one Ag atom on free-standing pristine hexagonal bilayer SiO2 by r2SCAN+rVV10 (remark: not checked against measurements) => energy barrier for passing through the monolayer from the landing site 0.50 eV, trans-sheet penetration energy barrier measured from the deepest adsorption or binding site 0.69 eV
zinc-blende GaAs, As on the Ga site (AsGa), net spin 1 μB at charge +1 and 0 μB at charge 0 by DD-r2SCAN (remark: this level is far from its measurements) => configuration coordinate displacement ΔQ for the +1/0 transition 1.56 amu^½ Å, ΔR$_{max}$ between charge states +1 and 0 0.06 angstrom